{"compound": "MgAg3", "space_group": "C2/m", "method": "HSE06", "DOS within ~0.4 eV of EF [states/eV per atom]": 0.221}
{"compound": "Ta2AlC MAX phase", "space_group": "P63/mmc", "system": "substitutional cobalt impurity at the tantalum site (Co(Ta)), site fraction 1/16", "method": "r2SCAN", "DOS within ~0.4 eV of EF [states/eV per atom]": 0.366}
{"compound": "Hf3Zr3C2N4", "space_group": "P3m1", "method": "vdW-DF3-opt1", "DOS within ~0.4 eV of EF [states/eV per atom]": 0.269}
{"compound": "Ru3CoNi2Al6", "space_group": "I4/mmm", "system": "neutral aluminum-on-ruthenium antisite (Al(Ru)) (site 2 of 2), 24 atoms per supercell", "method": "optB88-vdW", "DOS within ~0.4 eV of EF [states/eV per atom]": 0.373}
{"compound": "ScPd4As2", "space_group": "P42/mnm", "method": "PBEsol", "DOS within ~0.4 eV of EF [states/eV per atom]": 0.587}
{"compound": "Ta7W5", "space_group": "Cmmm", "system": "Mo substituting for W (next to 7 Ta and 7 W), 1 in 10", "method": "PBEsol", "DOS within ~0.4 eV of EF [states/eV per atom]": 0.803}
{"compound": "Ti2Mn2Rh2GaAl", "space_group": "P-4m2", "system": "neutral Ga vacancy, 32-atom cell", "method": "r2SCAN", "remark": "doubtful: the cells may be in different spin or electronic states, so their differences needn't come from the stated change", "DOS within ~0.4 eV of EF [states/eV per atom]": 0.390, "spin polarization near the Fermi level [%]": 42.92, "M_tot per cell [Bohr magnetons]": 13, "largest on-site spin moment [Bohr magnetons]": 3.741}
{"compound": "TaN", "space_group": "P-62m", "system": "K substituting for Ta (6-fold site), 1 in 18", "method": "r2SCAN", "DOS within ~0.4 eV of EF [states/eV per atom]": 0.177}
{"compound": "MnCoB2", "space_group": "Pmc21", "system": "neutral boron vacancy (V(B)) (site 1 of 2), 32 atoms per supercell", "method": "BEEF-vdW", "DOS within ~0.4 eV of EF [states/eV per atom]": 0.664, "spin polarization near the Fermi level [%]": -41.23, "M_tot per cell [Bohr magnetons]": 19.56, "largest on-site spin moment [Bohr magnetons]": 2.454}
{"compound": "PdAsS", "space_group": "P213", "system": "substitutional tellurium impurity at the sulfur site (Te(S)), site fraction 1/8", "method": "PBEsol", "DOS within ~0.4 eV of EF [states/eV per atom]": 0.423}
{"compound": "Ba2AuSe", "space_group": "Cmcm", "system": "Cl substituting for Se, 1 in 8", "method": "r2SCAN", "DOS within ~0.4 eV of EF [states/eV per atom]": 0.603}
{"compound": "Co2AgAl3", "space_group": "P4/mmm", "system": "neutral aluminum vacancy (V(Al)) (8-fold site), 24 atoms per supercell", "method": "r2SCAN", "DOS within ~0.4 eV of EF [states/eV per atom]": 0.347}
{"compound": "Ag6GaAl", "space_group": "P4/mmm", "method": "r2SCAN+D3(BJ)-ATM", "DOS within ~0.4 eV of EF [states/eV per atom]": 0.277}
{"compound": "RuNi8", "space_group": "I4/mmm", "method": "SCAN+rVV10", "DOS within ~0.4 eV of EF [states/eV per atom]": 0.954, "spin polarization near the Fermi level [%]": -55.18, "largest on-site spin moment [Bohr magnetons]": 1.638}
{"compound": "La4Pt", "space_group": "I4/m", "system": "neutral oxygen at an interstitial site (O(i)), 25 atoms per supercell", "method": "PBEsol", "DOS within ~0.4 eV of EF [states/eV per atom]": 1.212}
{"compound": "Ba4GeP", "space_group": "P4/mmm", "system": "neutral barium vacancy (V(Ba)), 24 atoms per supercell", "method": "PBEsol", "remark": "doubtful: the average over energy may be far from the value at the Fermi level itself, and can even change the other way", "DOS within ~0.4 eV of EF [states/eV per atom]": 0.589}